formula & space group & case & theory & remark & result & experimental value \\
\hline
CaCr2S4 & P2/m & spins parallel & r2SCAN meta-GGA & - & computed band gap 1.2 eV & - \\
C12H16Cl2AuN4O2 & P-1 & - & r²SCAN+D3(BJ) & doubtful: a missing or small moment may come from starting with too little spin, or none & formation energy -0.2 eV per atom & - \\
CsAcSe2 & P63/mmc & - & r2SCAN meta-GGA & - & volume 39 Å³ per atom & - \\
ordered YTa0.5Nb0.5Sn & P-4m2 & - & PET-MAD-S 1.6 (machine-learned potential) & - & lowest optical phonon at the zone centre (negative if imaginary) 77.13 cm⁻¹ & - \\
ordered Mg0.4Cd0.4Hg0.2Te & Cm & -2% (001) biaxial strain & HSE06 hybrid DFT & - & computed smallest direct gap 1.744 eV & - \\
HRhS2 & Pmn21 & -0.8% (010) biaxial strain & r²SCAN+rVV10 & - & computed band gap 0.5 eV & - \\
Ir8Cu & I4/mmm & - & HSE12 & - & computed band gap 0.0 eV & - \\
CsLiCdSe2 & C2 & - & HSE06 hybrid DFT & - & lattice constant a 6.238 Å; lattice constant b 6.237 Å; lattice constant c 8.087 Å; density 4.691 g/cm³; mean distance to the nearest neighbour 2.902 Å & - \\
PtCu2 & C2/m & at 16 GPa & r2SCAN meta-GGA & - & volume 12 Å³ per atom & - \\
PtPdSi & Amm2 & - & DFT (PBEsol) & - & volume 14 Å³ per atom & - \\
TiTa2Ge2 & P4/mbm & applied [001]–[100] shear of +2.25% & PET-OMAD-S (machine-learned potential) & - & energy relative to the unstrained cell 2.901 meV/atom; shear stress 2.579 GPa & - \\
TaCoGe & P42/mmc & - & DFT (PBEsol) & - & density of states within about 0.4 eV of the Fermi level 0.688 states/eV per atom; energy relative to the F-43m order 364.9 meV/atom & - \\
Nb2Rh2AlSb & I-42d & on the lattice of Nb2Rh2InSb & PET-OMAD-S (machine-learned potential) & - & shear modulus (Hill average) 71.61 GPa; Young's modulus (Hill average) 180.7 GPa; elastic constant C11 219.8 GPa; elastic constant C12 82.85 GPa; elastic constant C13 79.47 GPa; elastic constant C33 214.9 GPa & - \\
ordered CuSn1.5Ge0.5Te3 & C2/m & - & SOGGA & - & density of states within about 0.4 eV of the Fermi level 0.375 states/eV per atom & - \\
CdTl4P4Se & R3m & - & r2SCAN meta-GGA & - & density 6.743 g/cm³; mean distance to the nearest neighbour 2.601 Å; lattice constant a 4.282 Å; lattice constant c 52.69 Å; mean distance from the Tl site to its 4 nearest neighbours 2.623 Å & - \\
AgCuS6 & C2/m & - & HSE06 hybrid DFT & - & density of states within about 0.2 eV of the Fermi level 0.253 states/eV per atom & - \\
cubic Mg2Sn & - & - & r2SCAN meta-GGA & - & density 3.613 g/cm³; mean distance to the nearest neighbour 2.923 Å; lattice constant a 6.750 Å; mean distance from the Sn site to its 8 nearest neighbours 2.923 Å & density = 3.53 g/cm³ (antifluorite), a = 6.75 Å (antifluorite) \\
ordered In0.625Al0.375P0.5Sb0.5 & R3m & - & HSEsol & - & volume 27 Å³ per atom & - \\
AlIn5P6 & P31m & - & r2SCAN meta-GGA & - & volume 25 Å³ per atom & - \\
TiV3In2Ge2 & P3m1 & - & HSE06 hybrid DFT & - & volume 18 Å³ per atom & - \\
Tb2O3 & P-3m1 & +2% (0001) biaxial strain & HSE12s & - & largest spin moment on one atom 5.909 μB & - \\
ordered NiSi0.25Ge0.75 & Pm & +3% (010) biaxial strain & DFT (PBEsol) & - & density of states within about 0.2 eV of the Fermi level 0.305 states/eV per atom; mean in-plane stress, positive in tension 2.848 GPa & - \\
RbLiHfF6 & P312 & lattice parameters set to RbLiTiF6 values & DFT (PBEsol) & - & mean distance to the nearest neighbour 2.070 Å; mean distance from the Hf site to its 6 nearest neighbours 1.987 Å & - \\
MnAl & Pm-3m & +1% biaxial strain in the (110) plane, other dimensions held & r2SCAN meta-GGA & - & density of states within about 0.2 eV of the Fermi level 0.507 states/eV per atom; mean Fermi velocity 5.608 10⁵ m/s; spin polarisation near the Fermi level -40.71 %; largest spin moment on one atom 3.379 μB; energy relative to the unstrained cell 2.472 meV/atom; mean in-plane stress, positive in tension 2.535 GPa & unstrained MnAl (τ, P4/mmm): ordered moment = 1.94 μB (for Mn) \\
La2PdAl & P4/mmm & - & PBEsol+DMFT & - & computed band gap 0.0 eV & - \\
CrP2 & P63/mmc & - & r2SCAN meta-GGA & - & elastic Debye temperature 570.3 K & - \\
PtGe3Ni2Si3 & Amm2 & at 12 gigapascals & r2SCAN meta-GGA & - & lattice constant a 3.657 Å; lattice constant b 10.32 Å; lattice constant c 6.488 Å; density 8.336 g/cm³; mean distance to the nearest neighbour 2.400 Å; shortest distance from Ni to its first shell of neighbours 2.349 Å & - \\
AgAu2InSb2 & P-4m2 & - & DFT (PBEsol) & - & volume 23 Å³ per atom & - \\
alpha-CO & - & at 2 gigapascals & HSE06+D3 & - & computed smallest direct gap 7.519 eV & - \\
ordered PbS0.25Se0.5Te0.25 & P2/m & - & PET-OMAD-S (machine-learned potential) & - & volume 29 Å³ per atom & - \\
orthorhombic YCrO3 & - & under uniaxial strain of -0.8% in the [100] direction & r2SCAN meta-GGA & not the ground state & hole mass (harmonic mean over directions) 2.603 m_e; largest spin moment on one atom 2.822 μB; energy relative to the unstrained cell 0.570 meV/atom; uniaxial stress, positive in tension -1.921 GPa & unstrained YCrO3 (orthorhombic perovskite, Pnma): ordered moment = 3 μB (for Cr, neutron diffraction) \\
Fe3Ni5 & R-3m & +0.8% (0001) biaxial strain & MEAM (force field) & - & energy relative to the unstrained cell 1.568 meV/atom; mean in-plane stress, positive in tension 2.706 GPa & - \\